Calculated properties

O vacancy decorated with 2 H atoms near the amorphous HfO2/amorphous SiO2 interface (2.7 Å into the amorphous HfO2 from interface 1) was studied in TASK (remark: one site in one model; a metastable level in HSE06; the passivant doesn't stay bonded at the defect; the same calculation in HSE06 missed its lab check), where its transition level above valence band of amorphous HfO2 (+4/+3) equals 3.42 eV.

Al on Hf's site near the interface of amorphous HfO2 on amorphous Al2O3 (5.5 Å into the amorphous HfO2 from interface 2, at a site bonded to 6 O) was studied in TASK (remark: one site in one model; a metastable level in HSE06; the glass itself may hold the carrier; the same calculation in HSE06 missed its lab check), where its transition level above valence band of amorphous HfO2 (0/-1) equals 0.03 eV.